Simulation summary

When CsPO2S [P2_1/c] is calculated with DD-r²SCANH with spin-orbit coupling, the computed energy gap is 7.38 eV.

We ran r²SCAN on MgTa3H8 [Pm-3m] and found that its computed energy gap is 0.00 eV.

We ran HSE on Sr3TiNb2O10 [Cmcm] and found that its computed energy gap is 2.95 eV.

We ran r²SCAN on Ba2CaNiPd [C2/m] and found that its computed energy gap is 0.00 eV.